Computed values

a single In adatom on monolayer 1T-PtSe2 by transition-state theory on r2SCAN+rVV10 (remark: this method missed its lab check on barriers; may depend on the cell and k-mesh; only a scale, as the barrier is under 3 kT) → hopping rate per path in the easiest direction at 400 °C 9.4e+10 s⁻¹
hydrogen interstitial (H_i) in the vicinity of the SiO2–4H-SiC(1-100) interface, 1.8 Å into the 4H-SiC from interface 2, bonded to 1 Si at charge +1, bonded to 1 Si at charge -1 by TASK (remark: one site in one model; includes a wider rearrangement of the stack; involves a charge that breaks a bond of the interface's own; the defect moves or rebonds away from this site; the same calculation in HSE06 missed its lab check) → +1/0 trap level above the valence band edge of 4H-SiC 0.15 eV, 0/-1 trap level above the valence band edge of 4H-SiC 1.65 eV
a-GaZnO (Ga:Zn = 1:1), hydroxyl's H at interstitial H (charge -1; with two electrons trapped on metals) by HSE06 on r2SCAN geometries (remark: such values missed their lab check, which had only other elements; a learned potential made the glass; some sites may ionize in a larger cell; most sites include a lasting rearrangement of the glass) → ²H quadrupole coupling constant magnitude C_Q averaged over the 6 sites where the parent O is coordinated by 2 Zn 0.265 MHz, ²H quadrupole coupling constant magnitude C_Q averaged over the 6 sites where the parent O is coordinated by 3 Zn 0.207 MHz
CHOH* dissociating to CH* + OH* on Al/Cu-terminated θ-CuAl2 (101) by harmonic transition-state theory on r2SCAN+rVV10//rev-vdW-DF2 (remark: the same calculation in rev-vdW-DF2 missed its lab check on barriers) → lg(k_fwd/s⁻¹) at 200 °C 9.6, lg(k_fwd/s⁻¹) at 300 °C 10.3, lg(k_fwd/s⁻¹) at 400 °C 10.9, log10 of the reverse rate constant in s⁻¹ at 300 °C, per site at unit coverages -4.2
a-GaZnO (Ga:Zn = 5:1), Ga atom (bonded to 4 O at 1.80 to 1.89 Å) (the highest in coupling of 3 such), pristine structure from quench run 5 by LAK on r2SCAN geometries (remark: such values missed their lab check; a learned potential made the glass) → ⁷¹Ga C_Q -13.8 MHz
gaseous MoH2F3, name: trifluorodihydridomolybdenum by G0W0@ωB97X-D3(BJ)//ωB97X-D3(BJ) (remark: not checked against measurements) → binding energy of occupied level 13 counted down from the HOMO, degenerate levels counted once 36.9 eV
reaction Ti(CH3CH(CH3)O)4(g) + 5 AlH(CH3)2(g) → TiAl(s) + 4 Al(CH3CH(CH3)O)(CH3)2(g) + 3/2 H2(g) + 2 CH4(g) by RPBE//rev-vdW-DF2 (remark: this method missed its lab check, putting depositions too far uphill) → ΔEel for the reaction -3.47 eV, reaction free energy ΔG(T = 200 °C, pi = 1 bar for each gas) -3.62 eV, reaction free energy ΔG(T = 300 °C, pi = 1 bar for each gas) -3.71 eV, reaction free energy ΔG(T = 400 °C, pi = 1 bar for each gas) -3.79 eV
4H-silicon carbide (P6_3mc, No. 186), C-site Al, at the k site of the C sublattice, magnetization 1 μB (charge state +2) and 2 μB (charge state +1), metastable geometry in charge state +1 by DD-r2SCAN (remark: the same atoms are lower as another defect; the spin is unsure; such barriers missed their lab check, and real ones can be far lower) → classical electron capture barrier at charge +2 from the configuration coordinate diagram 2.08 eV, ΔEb for e⁻ capture (Marcus), initial charge state +2 0.67 eV